DFT results

Crystal; System; Functional; Remark; low end of the range for log10 of the rate of uptake on H-capped SiGe normalised to that on Si3N4 at 250 °C; low end of the range for log10 of the rate of uptake on H-capped SiGe normalised to that on Si3N4 at 400 °C; low end of the range for log10 of the rate of uptake on H-capped SiGe normalised to that on Si3N4 at 550 °C; Upper limit of log10 uptake-rate selectivity for H-terminated SiGe over Si3N4 at 250 °C; Upper limit of log10 uptake-rate selectivity for H-terminated SiGe over Si3N4 at 400 °C; Upper limit of log10 uptake-rate selectivity for H-terminated SiGe over Si3N4 at 550 °C
Si0.5Ge0.5(100)-(2×1), with one H on each dimer atom versus amorphous Si3N4 with 4.3 NH2 and 4.3 NH per nm²; initial uptake of MoF6 with no inhibitor, at 10 Pa precursor; transition-state theory on optB88-vdW//r²SCAN+rVV10 (no better than guessing on published processes); "r2SCAN+rVV10 missed its lab check on sticking probabilities; first steps on ideal surfaces, not a film's selectivity; one patch of a glass that a learned potential made; the limits are for a further step that takes 1 s or no time; the slab has a lower form; this approach missed its lab check on selectivity; uptake on H-terminated SiGe may be too high"; -8.0; -5.3; -4.8; -6.2; -4.2; -3.8